DFT results

Calculations on the tetragonal AgInSe₂ (110)/cubic InAs (110) interface with r²SCAN+rVV10 with HSE06 band edges (remark: not checked against measurements) yield a valence-band edge of AgInSe₂ above that of InAs of -0.46 eV and a conduction-band edge of AgInSe₂ above that of InAs of 0.13 eV. Calculations on F-43m AlP(110) on I-42d CuGaSe2(110) with r²SCAN+rVV10 with dielectric-dependent hybrid r²SCAN band edges yield a valence-band edge of AlP above that of CuGaSe₂ of -0.91 eV. Calculations on a film of Pt₃Sn (111) on LaOCl (001) with r²SCAN+rVV10 (remark: this method failed a lab check: a work of adhesion's change between two substrates) yield a work of separation (WoS) of 0.38 J/m2, an effective work of adhesion min(W_sep, 2γ_metal) of 0.38 J/m2 and a contact angle of 141 degrees. With a dielectric-dependent hybrid+SOC, we obtain for a NaTa₀.₂₅Sb₀.₇₅O₃/AgNbO₃ heterostructure, pseudomorphic on NaTa₀.₂₅Sb₀.₇₅O₃(001) (remark: this method failed a lab check: barrier for electrons) a conduction-band edge of AgNbO₃ above that of NaTa₀.₂₅Sb₀.₇₅O₃ of -0.891 eV. With r2SCAN meta-GGA, we obtain for AuCu deposited on β-Ga₂O₃ (100) an interface energy of 1.36 J/m2. With r²SCAN+rVV10 with HSE06 band edges, we obtain for the rock-salt PaAs (100)/tetragonal HgCdTe₂ (001) [zincblende (100)] interface (remark: this method failed a lab check: a barrier's change between two metals on one substrate) an electron barrier height of -0.28 eV and a hole barrier height of 0.71 eV. Calculations on Lu₅Si₃ deposited on Si (100), with segregated Er with r²SCAN with HSE06 band edges (remark: this method failed its lab check; 4f levels left out) yield an electron barrier height of 0.16 eV and a hole barrier height of 0.96 eV. Calculations on the trigonal SrZn₂P₂ (0001)/tetragonal SrWO₄ (101) interface with r²SCAN+rVV10 with HSE06 band edges yield a valence-band edge of SrZn₂P₂ above that of SrWO₄ of 3.30 eV and a conduction-band edge of SrZn₂P₂ above that of SrWO₄ of -1.21 eV. Calculations on the 1L-WSe₂/TiN (110) interface with r²SCAN+rVV10 yield an unrelaxed W_sep of 1.064 J/m2, an out-of-plane spacing between the 2D layer and the electrode of 2.537 Å, a contact work function of 3.081 eV and a shift of the vacuum level caused by the 2D overlayer of 0.841 eV. With r²SCAN+rVV10, we obtain for the cubic CdS (110)/monoclinic ScAl₃N₄ (010) [wurtzite (11-20)] interface a work of interfacial separation of 1.00 J/m2, a minimum distance across the interface d_min of 2.20 Å and a dipole potential step across the interface of 1.03 eV. Calculations on VSi2 on Ge(001) with r2SCAN meta-GGA yield an interface energy of 1.64 J/m2. Calculations on a film of Pt₃Sn (111) on MoO₃ (100) with r²SCAN+rVV10 (remark: this method failed a lab check: a work of adhesion's change between two substrates) yield a work of separation (WoS) of 0.64 J/m2, an effective work of adhesion min(W_sep, 2γ_metal) of 0.64 J/m2 and a contact angle of 129 degrees.